## MgNb2S4 (Imm2, #44), under 4 GPa
PET-MAD-S 1.6 (machine-learned potential) results
bulk modulus: 102 GPa

## SrCoCuZn (R3m)
HSE12s results
average volume per atom: 22.6 Å³ per atom

## Ta4Au (I4/m, #87)
SevenNet-0 (machine-learned potential) results
remark: doubtful: it relaxed to a cell whose proportions differ from the given one's by over 8%
min. optical phonon freq. at Γ (imag. as negative): 79.38 1/cm

## ordered TiSi0.5Ge0.5 (C2/m, #12), (100) in-plane biaxial strain of -0.5%
WC results
theoretical energy band gap: 0.00 eV

## TaNbBi2P2 (Pm)
PBEsol results
remark: without LO-TO splitting
highest phonon wavenumber at q = 0 (without LO–TO splitting): 388 1/cm

## CsPdO6Br (P312, #149), +2.25% (11-20) biaxial strain, out-of-plane dimension fixed
HSE06 results
average nearest-neighbor distance ⟨dNN⟩: 1.960 Å
shortest Pd–neighbor distance in the first coordination shell: 1.986 Å
distance from palladium to the furthest atom in its first coordination sphere: 2.000 Å

## ordered MoS1.5Te0.25Se0.25 (Pm, #6)
LDA results
electron effective mass: 0.60 m₀

## CrGaF6 (R-3)
PBEsol results
net spin moment: 0.38 Bohr magnetons per atom